HSE gives Ag4In [R-3m] a theoretical E_gap of 0.0 eV.
HSE predicts that the LaCrS3 (001) surface [Pnma] (13.0 Å slab) has a theoretical E_gap of 1.1 eV.